Calculated properties

triclinic Ga5Al3GeO14 (space group #1) | DFT (PBEsol) | shear modulus μ 106 GPa | Young's modulus (Y) 273 GPa
triclinic Na7Fe9O18 (space group #2) | r²SCAN+U+rVV10 | shear modulus μ 56 GPa | Young's modulus (Y) 141 GPa
tetragonal Zr2Ge2SbTe (space group #129) | r2SCAN meta-GGA | shear modulus μ 48 GPa | Young's modulus (Y) 111 GPa
hexagonal MnAl2Si (space group #194) | r2SCAN meta-GGA | shear modulus μ 85 GPa | Young's modulus (Y) 210 GPa